Computed values

Compound, Symmetry, Case, Theory, Enthalpy of formation [eV/atom], measured
ZrMnFe intermetallic, "Imma, orthorhombic", -, DFT (r2SCAN), -0.13, -
Ni₂MoSe₅ (nickel molybdenum selenide), "P3m1, trigonal", -, r2SCAN+rVV10, -0.46, -
Hg₂Zn₃O₅ (mercury zinc oxide), "P2₁, monoclinic", -, r2SCAN+rVV10, -1.10, -
Pb₂TiReO₆ (lead titanium rhenium oxide), "C2/m, monoclinic", -, DFT (r2SCAN), -1.96, -
Fe₂Ga₃Al₅ intermetallic, "Pmmn, orthorhombic", -, DFT (r2SCAN), -0.10, -
MoSe, R-3m, -, r2SCAN+rVV10, -0.19, "Mo6Se6 (phase not stated): formation enthalpy -478.4 kJ/mol (298 K, fluorine combustion calorimetry)"
Fe₂Ga₂Te₅ (iron gallium telluride), "C2, monoclinic", -, r2SCAN+rVV10, -0.19, -
Ca3NbO5, P-1, -, DFT (r2SCAN), -3.04, -
SrPtAs2O5, P21/c, -, DFT (r2SCAN), -1.71, -
CrGe₂P₆, "P-1, triclinic", spin-unpolarized, r2SCAN+rVV10, -0.11, -
In₂Si (indium silicide), "C2/m, monoclinic", -, DFT (r2SCAN), 0.02, -
Cu₂AgP₂ (copper silver phosphide), "Cmcm, orthorhombic", -, r2SCAN+rVV10, 0.16, -
Lu₃CuO₅ (lutetium copper oxide), "R-3, rhombohedral", -, DFT (r2SCAN), -3.19, -
FeScRuO5, P21/c, -, r2SCAN+U, -2.20, -
Pd₂S (palladium sulfide), "P-42₁c, tetragonal", -, r2SCAN+rVV10, -0.30, -
CoSb₂Te₅, "R-3m, rhombohedral", -, r2SCAN+rVV10, -0.08, -
ZnInSbTe, "R3m, rhombohedral", -, r2SCAN+rVV10, -0.26, -
Li2MnNb2O5, R3m, -, r2SCAN+U, -2.49, -
ZnIn₂SnO₆ (zinc indium tin oxide), "Ibca, orthorhombic", -, r2SCAN+rVV10, -1.84, -
TlGeSe, "R-3m, rhombohedral", -, r2SCAN+rVV10, -0.13, -
MgBe₄O₅ (magnesium beryllium oxide), "R3m, rhombohedral", -, DFT (r2SCAN), -2.83, -
SnWO4, Pnna, -, r2SCANh, -1.98, "SnWO4 (phase not stated): formation enthalpy -1163 kJ/mol, or -2.009 eV/atom (298 K)"
BeInAl2SiN5, P21, -, hybrid DFT (HSE06), -1.05, -
Y2MoN3, Immm, -, DFT (r2SCAN), -1.38, -
Ta₇C (tantalum carbide), "C2/m, monoclinic", -, DFT (r2SCAN), -0.19, -
Eu3Cu2Se4, C2/m, -, DFT (r2SCAN), -1.57, -
C₆ON₄Se₄, "Cm, monoclinic", -, HSE06+D3, 0.40, -
PdB (palladium boride), "P2₁/m, monoclinic", -, DFT (r2SCAN), -0.15, -
BSF, Pca21, no spin, r2SCAN+rVV10, -1.58, -
CuV₂O₆ (copper vanadium oxide), "P-1, triclinic", -, r2SCAN+U, -1.99, -
CaSc₅V₃ intermetallic, "P6₃/mcm, hexagonal", -, DFT (r2SCAN), 0.20, -
Sc₂SnO₄ (scandium tin oxide), "P2₁/c, monoclinic", -, r2SCAN+rVV10, -3.16, -